DFT results

| compound | space group | theory | result |
|---|---|---|---|
| β-MoNi4 | - | DFT-PBE | theoretical density 9.39 g cm⁻³; E_hull (compound itself excluded from the hull) -7 meV per atom; cohesive energy 5.16 eV atom⁻¹; N(EF) 1.16 per eV per atom |
| monoclinic Li4Sr3Ge2N6 | C2/m | DFT-r2SCAN | calculated band gap Eg 2.57 eV |
| monoclinic Cd2Mn3Fe2S8 | Cm | r2SCAN+rVV10 | magnetic moment per atom 0.33 μB per atom |
| GdScAl6 | Fm-3m | DFT-r2SCAN | atomic volume 18.2 Å³ per atom |
| Np3Te4 | I-43d | r2SCAN+rVV10 | formation enthalpy -1.35 eV atom⁻¹ |
| tetragonal TiFe5Si4 | I4/mmm | DFT-r2SCAN | calculated band gap Eg 0.00 eV |
| Li3CrI4Br2 | C2 | r2SCAN+rVV10 | atomic volume 28.2 Å³ per atom |
| monoclinic Ca4FeCo(CN)4 | C2/m | DFT-r2SCAN | site magnetic moment (max.) 2.04 μB; μ_0M_s 0.17 T; magnitude of the spin polarisation P at the Fermi energy 83 %; min(E_non-FM) − EFM 11.9 meV per magnetic atom |